{"formula": "amorphous InGaZnO4 (cooled at 270 K/ps)", "case": "O atom (bonded to 1 In and 2 Ga; 3.58 Å from the defect) at an O vacancy holding two H (charge 0; as two H on metals; the missing O was bonded to 2 In and 2 Zn; nearest metals Zn at 1.8 Å, Zn at 2.0 Å, In at 2.2 Å, Ga at 3.4 Å and Ga at 3.5 Å)", "xc": "r2SCAN", "remark": "not checked against measurements; a learned potential made the glass; includes a lasting rearrangement of the glass; with the core hole its sign may differ", "O 1s binding energy shift in the initial-state approximation, relative to the O mean in the pristine film [eV]": 0.04, "ΔE_B(O 1s, initial state) with respect to the same site in the defect-free cell [eV]": 0.28}